(001)-oriented B27 titanium monosilicide surface, slab thickness = 9.9 Å
functional: GGA-PBE
work function: 4.09 eV

Sc2O3 (space group P-3m1), (0001) surface, 5.5 Å film
functional: GGA-PBEsol
mean distance to the nearest neighbour: 2.110 Å
distance between the film's outermost nuclei: 4.056 Å
shortest distance between two atoms: 2.043 Å

(100)-oriented BiLiSeTe surface (space group Pmn2_1), slab thickness = 8.9 Å
functional: GGA-PBEsol
ionization energy: 4.93 eV

HgBaO2 (space group R-3m), neutral Hg monovacancy, 28-site supercell
functional: r²SCAN
net spin moment of the cell: 2 μB
largest spin moment on one atom: 0.868 μB

Al2GeSiO7 (space group Cm), (010) surface, 7.8 Å film
functional: HSE06@PBE
electron affinity: 4.04 eV

SrBaF2I2 (space group Imma)
functional: PET-MAD-S 1.6 (machine-learned potential)
remark: doubtful: it relaxed to a cell whose proportions differ from the given one's by over 8%
transverse speed of sound in a polycrystal: 1.769 km/s
elastic Debye temperature: 192.2 K

orthorhombic tridymite (silicon(IV) oxide) (space group C222_1), Ga substituting for Si, 1/12 substitution
functional: r²SCAN
net spin moment of the cell: 1 μB
largest spin moment on one atom: 0.156 μB

(100)-oriented In5P3Bi2 surface (space group I-4m2), slab thickness = 6.6 Å
functional: GGA-PBEsol
work function: 4.47 eV

(11-20)-oriented TiSiC2 surface (space group P3m1), slab thickness = 4.8 Å
functional: GGA-PBE
surface energy: 2.09 J/m²

beta-anhydrous magnesium chloride, neutral interstitial Cu, in the chlorine-rich limit, using a cell of 27 atoms
functional: rev-vdW-DF2
formation energy: 4.05 eV

W4TeSe7, sheet
functional: GGA-PBEsol
remark: doubtful
electron affinity: 3.39 eV

Ge4SSeTe2 (space group P21/m), sheet, 1 layer
functional: DFT-LDA
ionization energy: 4.70 eV

GaInSe2, Zn substituting for In in a sheet, 1/8 substitution
functional: r2SCAN+rVV10
net spin moment of the cell: 1 μB
largest spin moment on one atom: 0.080 μB

Au3W (space group Fm-3m)
functional: WC
remark: doubtful
density of states within about 0.4 eV of the Fermi level: 0.872 states/eV per atom

(010)-oriented Al2GaYN4 surface (space group C2/m), slab thickness = 7.7 Å
functional: GGA-PBEsol
surface energy: 2.29 J/m²

manganese monoselenide, (001)-oriented film, approximately 10 Å thick
functional: DFT-LDA
density of states within about 0.2 eV of the Fermi level: 0.876 states/eV per atom
spin polarisation near the Fermi level: -36.83 %
largest spin moment on one atom: 3.742 μB